- PtIrRhCo in P4mm, tetragonal: r²SCAN magnetic moment 0.00 Bohr magnetons per atom
- Np₂Tl₂O₇ in C2/m, monoclinic: r²SCAN magnetic moment 0.00 Bohr magnetons per atom
- Li6Mn2O5F2 in P1: r2SCAN+U magnetic moment 0.00 Bohr magnetons per atom
- CrMgLu₂O₆ in P1̄, triclinic: r2SCAN+U magnetic moment 0.00 Bohr magnetons per atom